Computed values

According to r2SCAN+rVV10, an adsorbed Ru monomer on N-modified Pt(111) (¼ ML N) (remark: the added element's arrangement is assumed) has a shortest distance to an N atom at the transition state of the lowest-barrier hop of 1.82 Å, a height above the topmost atom of the clean surface at the saddle point of the lowest-barrier hop of 0.73 Å, a Bader charge at the transition state of the lowest-barrier hop of 0.78 e and a magnitude of the Hirshfeld atomic spin population N↑ − N↓ of the adatom at the easiest hop's saddle point of 0.76 Bohr magnetons.